First-principles data

According to r²SCAN, barium zinc oxide (P3₁21) has a Kurtz–Perry effective second-harmonic generation coefficient d_KP of 3.24 pm/V, a largest second-harmonic generation d coefficient for all-parallel polarisations of 4.69 pm/V and a Miller's rule coefficient Δ of 0.136 pm/V.
According to r²SCAN, RbBeF3 (P212121) has a Kurtz–Perry effective second-harmonic generation coefficient d_KP of 0.01 pm/V, a largest second-harmonic generation d coefficient for all-parallel polarisations of 0.02 pm/V and a Miller's rule coefficient Δ of 0.021 pm/V.
At the r²SCAN level, PtSi₃P₂ (P1) shows a Kurtz–Perry effective second-harmonic generation coefficient d_KP of 59.9 pm/V, a largest second-harmonic generation d coefficient for all-parallel polarisations of 130 pm/V and a Miller's rule coefficient Δ of 0.017 pm/V.
At the r²SCAN level, AgCu₂PS₄ (I-42m) shows a Kurtz–Perry effective second-harmonic generation coefficient d_KP of 21.5 pm/V, a largest second-harmonic generation d coefficient for all-parallel polarisations of 29.4 pm/V and a Miller's rule coefficient Δ of 0.062 pm/V.
According to r²SCAN, Zr2RuPtSb2 (I-42d) has a Kurtz–Perry effective second-harmonic generation coefficient d_KP of 42.5 pm/V, a largest second-harmonic generation d coefficient for all-parallel polarisations of 58.0 pm/V and a Miller's rule coefficient Δ of 0.012 pm/V.
According to r²SCAN, lanthanum dititanate (Cmc2₁) has a Kurtz–Perry effective second-harmonic generation coefficient d_KP of 6.49 pm/V, a largest second-harmonic generation d coefficient for all-parallel polarisations of 10.8 pm/V and a Miller's rule coefficient Δ of 0.091 pm/V.
At the r²SCAN level, LiC₅H₃O₄N₂·H₂O (P1) shows a Kurtz–Perry effective second-harmonic generation coefficient d_KP of 1.11 pm/V, a largest second-harmonic generation d coefficient for all-parallel polarisations of 2.08 pm/V and a Miller's rule coefficient Δ of 0.227 pm/V.
According to r²SCAN, Cs2S2O6 (P63mc) has a Kurtz–Perry effective second-harmonic generation coefficient d_KP of 0.20 pm/V, a largest second-harmonic generation d coefficient for all-parallel polarisations of 0.23 pm/V and a Miller's rule coefficient Δ of 0.082 pm/V.
According to r²SCAN, Ca4Al6WO16 (I-4) has a Kurtz–Perry effective second-harmonic generation coefficient d_KP of 0.46 pm/V, a largest second-harmonic generation d coefficient for all-parallel polarisations of 0.62 pm/V and a Miller's rule coefficient Δ of 0.106 pm/V.
At the r²SCAN level, ferroelectric caesium dihydrogen arsenate shows a Kurtz–Perry effective second-harmonic generation coefficient d_KP of 0.53 pm/V, a largest second-harmonic generation d coefficient for all-parallel polarisations of 0.94 pm/V and a Miller's rule coefficient Δ of 0.187 pm/V.
According to r²SCAN, Ca4Mg3H14 (P-62m) has a Kurtz–Perry effective second-harmonic generation coefficient d_KP of 0.46 pm/V, a largest second-harmonic generation d coefficient for all-parallel polarisations of 0.67 pm/V and a Miller's rule coefficient Δ of 0.017 pm/V.
At the r²SCAN level, dibarium magnesium disilicate (P-42₁m) shows a Kurtz–Perry effective second-harmonic generation coefficient d_KP of 0.13 pm/V, a largest second-harmonic generation d coefficient for all-parallel polarisations of 0.18 pm/V and a Miller's rule coefficient Δ of 0.022 pm/V.